Crystal, Space group, Functional, Result
LaMgInGe2, "P3m1, no. 156", HSE06, theoretical energy gap including spin-orbit interaction 0.00 eV
YAg2In, Fm-3m, r2SCAN, 400–700 nm absorption cross section per volume of a sphere in water in the small-particle limit 19 μm²/μm³; 700–1350 nm absorption cross section per volume of a sphere in water in the small-particle limit 6.1 μm²/μm³
Y4Rh3Zn, "P4/mmm, no. 123", r2SCAN, bulk elastic modulus 100 GPa
La2InF2, "I4/mmm, no. 139", r2SCAN, absolute value of eQV_zz/h at the indium nucleus 263 MHz; max. NQR freq. (In) 43.9 MHz; main component V_zz of the EFG tensor at F 1.45 ×10²¹ V/m²; asymmetry parameter η of the F EFG tensor 0.00
CaYPd2Ga2, P-3m1, r2SCAN, resistivity–mean free path product along the worst axis 17.4 ×10⁻¹⁶ Ω m²
Ni2RuIr, "I-4m2, no. 119", r2SCAN, 400–700 nm absorption cross section per volume of a sphere in water in the small-particle limit 6.9 μm²/μm³; 700–1350 nm absorption cross section per volume of a sphere in water in the small-particle limit 2.0 μm²/μm³
AgHgPS4, "Pc, no. 7", r2SCAN, elastic constant C11 68.8 GPa; elastic constant C12 16.2 GPa; elastic constant C13 23.9 GPa; elastic constant C22 46.2 GPa; elastic constant C23 28.3 GPa; elastic constant C33 68.9 GPa
Mg4Mn9O13, R3m, r2SCAN+U, electron density-of-states effective mass 0.46 m0; effective DOS N_c (T = 300 K) 7.9e+18 cm⁻³; energy separation to the next conduction band of the same spin 0.30 eV; hole effective mass m_h* 4.0 m0; hole DOS effective mass 3.9 m0; effective density of states for holes at T = 300 K 1.9e+20 cm⁻³
Ca2PtCuAl4, "Amm2, no. 38", r2SCAN, formation energy from the elements -0.65 eV atom⁻¹
Sc6BiSb2Se3, "C2/m, no. 12", r2SCAN, elastic constant C11 165 GPa; elastic constant C12 30.9 GPa; elastic constant C13 32.1 GPa; elastic constant C22 129 GPa; elastic constant C23 62.3 GPa; elastic constant C33 133 GPa
YVGe, P4/nmm, r2SCAN, resistivity–mean free path product along the worst axis 61.9 ×10⁻¹⁶ Ω m²; transport spin polarization 32 %
LaMgOsO6, "P312, no. 149", r2SCAN, NN Os–O separation 1.88 Å; NN Mg–O separation 2.05 Å; NN La–O separation 2.43 Å
Sr3SnN, "P63/mmc, no. 194", r2SCAN+rVV10, volume 29.2 A^3/atom
Ti3CSe3, "P21/m, no. 11", r2SCAN, interband part of Im ε(ω) at a photon energy of 0.5 eV 11; interband part of Im ε(ω) at a photon energy of 0.75 eV 9.7; interband part of Im ε(ω) at a photon energy of 1 eV 16; interband part of Im ε(ω) at a photon energy of 1.25 eV 22; interband part of Im ε(ω) at a photon energy of 1.5 eV 16; interband part of Im ε(ω) at a photon energy of 2 eV 11
C2H10CdCl4N2, "P21/c, no. 14", r2SCAN+rVV10, shear modulus of elasticity 9.0 GPa; Young's modulus (Y) 24.4 GPa; lateral contraction ratio ν 0.36; D_calc 2.31 g/cc; inverse volume compressibility 29.2 GPa; elastic anisotropy index Aᵁ 0.27
Mg4TaRh5, "P4/mmm, no. 123", r2SCAN, formation energy from the elements -0.56 eV atom⁻¹